Al5P3As2 [Cm, No. 8], (010) face, 3.9 Å film by HISS → E_vac − E_CBM 3.5 eV
ZnRh2Mg2 [P4/mbm, No. 127] by PBEsol (remark: doubtful) → DOS within ~0.2 eV of EF 0.644 states/eV per atom
Ga2Mg2Ca2Sr [R-3m, No. 166], (11-20) face, 9.7 Å film by PBEsol → surface energy γ 0.8 J/m2
hcp Ru [P63/mmc], V substituting for Ru, 1 in 36 by r²SCAN → energy of substitution -0.6 eV